Calculated properties

orthorhombic KCuO₂ [Cmcm], p-type carriers by HSE06 + spin-orbit coupling => highest power factor over relaxation time (300 K) 20 ×10¹⁰ W/(m K² s), highest power factor over relaxation time (600 K) 35 ×10¹⁰ W/(m K² s), highest power factor over relaxation time (900 K) 41 ×10¹⁰ W/(m K² s)
cubic LiGaRh₄O₈ [F4̄3m] by r2SCAN (remark: signs depend on the cell's orientation) => electrons' part of the Pockels coefficient (r41) -0.48 pm/V
Ga4Sb3As [P-43m] by r2SCAN+rVV10 and r2SCAN => largest shear thickness coupling k2 1.0 %, largest clamped film e31f 0.26 C/m², largest harvesting figure 0.5 GPa
tetragonal Ba₃Lu₂O₆ [I4/mmm] by r2SCAN => electron Frohlich coupling 4.79, electron polaron binding 233 meV, hole Frohlich coupling 6.46, mean longitudinal polar phonon 45 meV
orthorhombic Cs₂Pd₃S₄ [Fmmm], temp. 300 K by r2SCAN+rVV10 => median speed (heat carriers along the best direction) 1.4 km/s, median lifetime (heat carriers along the best direction) 8.3 ps
triclinic Ba₃(PSe₄)(PO₄) [P1̄] by r2SCAN + spin-orbit coupling => undoped Seebeck coefficient (best conducting, 900 K) -237 μV/K, undoped Seebeck coefficient (second, 900 K) -749 μV/K, undoped Seebeck coefficient (third, 900 K) 189 μV/K
BaNd2O4 [Pnma] by r2SCAN => vibrational free energy (50 K) 45 meV/atom, vibrational free energy (100 K) 42 meV/atom, vibrational free energy (200 K) 28 meV/atom, vibrational free energy (298 K) 4 meV/atom, vibrational free energy (600 K) -108 meV/atom, vibrational free energy (1000 K) -316 meV/atom
monoclinic Ba₂CaCuGa₂F₁₄ [C2/c], temp. 300 K by r2SCAN => lattice thermal conductivity (a) 1.1 W/(m K), lattice thermal conductivity (b) 1.4 W/(m K), lattice thermal conductivity (c) 1.2 W/(m K)
monoclinic Fe₂TiO₄ [C2/c] by r2SCAN+U => isochoric specific heat at 298 K 0.614 J/(g K)
orthorhombic SnSbO₄ [Cmmm] by r2SCAN => electron Frohlich coupling 1.56, electron polaron binding 92 meV, electron polaron mass 0.89 m_e, hole Frohlich coupling 1.74, hole polaron binding 102 meV, hole polaron mass 0.96 m_e
monoclinic La₅O₂NS₄ [C2/m] by r2SCAN + spin-orbit coupling => undoped conductivity over relaxation time (best conducting, 900 K) 0.00035 ×10¹⁸ per Ω m s, undoped conductivity over relaxation time (second, 900 K) 4.8e-05 ×10¹⁸ per Ω m s, undoped conductivity over relaxation time (third, 900 K) 1.7e-05 ×10¹⁸ per Ω m s
Cu3VSe4 [P-43m] by r2SCAN => powder d 5.35 pm/V, largest d with pump and harmonic polarised alike 7.31 pm/V, refractive index 2.78, Miller ratio 0.018 pm/V